First-principles data

* N dangling bond backed by three Ga, with the N replaced by S, near the SiO2/polar Al0.25Ga0.75N interfaces, 1.1 Å deep in Al0.25Ga0.75N, interface 2, N-face (000-1) Al0.25Ga0.75N/SiO2: HISS (remark: one site in one model; shallow levels aren't counted; the carrier is trapped on other atoms nearby) lowest-energy charge state with the Fermi level at the Al0.25Ga0.75N valence band edge 2 e, stable defect charge state at E_F = E_C of Al0.25Ga0.75N 0.00 e